Within DFT (r2SCAN), monoclinic Ni6CuGa3 (P2_1/m) is found to have a ħω_p of 3.98 eV, a r.m.s. Fermi speed of 3.67 ×10⁵ m/s, a product of resistivity and mean free path of 12.0 ×10⁻¹⁶ Ω m², an ω_p,min of 3.31 eV, a ħω_p (max) of 4.63 eV and a ρλ along the most favorable axis of 8.67 ×10⁻¹⁶ Ω m².

Within DFT (r2SCAN), trigonal ZnSnTeO6 (P321) is found to have an E_form of -1.48 eV atom⁻¹.

Within DFT (r2SCAN), HfZrPt4Zn2 (P4/mmm) is found to have a density of states at the Fermi energy of 0.12 per eV per atom.

monoclinic Tl3VBr7 (C2) was studied in r2SCAN+U+rVV10, where its Tl 6s contribution to N(E_F) in states per eV per Tl atom equals 0.12, its Tl 6p contribution to N(E_F) in states per eV per Tl atom equals 0.011, its V 3d contribution to N(E_F) in states per eV per V atom equals 0.092 and its Br 4p contribution to N(E_F) in states per eV per Br atom equals 0.10.

Within r2SCAN+U, monoclinic Zn2Ni3O8 (C2/m) is found to have an effective electron mass at 28° to the ab-plane normal of 1.2 m₀, a m_e* along b of 1.9 m₀ and an effective electron mass at 28° to the a direction of 2.2 m₀.

Within DFT (r2SCAN), Sr2Zn3Ga (Cm) is found to have a 450 nm reflectance of 54 %, a 550 nm reflectance of 63 %, a 633 nm reflectance of 63 % and a 650 nm reflectance of 62 %.

monoclinic KSnVSe4 (Pm) was studied in r2SCAN+rVV10, where its K 3p electron count per atom (filled states) equals 6.0, its centre of gravity of the occupied K 3p states with respect to the top of the valence band equals -13.90 eV, its Sn 5s electron count per atom (filled states) equals 1.3, its centre of gravity of the occupied Sn 5s states with respect to the top of the valence band equals -7.50 eV, its Sn 5p electron count per atom (filled states) equals 2.0 and its V 3d electron count per atom (filled states) equals 3.6.

Within DFT (r2SCAN), orthorhombic La6Sn2Si (Amm2) is found to have a Sn 5p electron count per atom (filled states) of 2.9, an occupied Sn 5p band center relative to the Fermi level of -1.59 eV, a Si 3p electron count per atom (filled states) of 2.9 and an occupied Si 3p band center relative to the Fermi level of -1.87 eV.